First-principles data

ScAl7N8 (space group Cm, No. 8); G0W0 from r²SCAN; calculated band gap by G0W0: 5.98 eV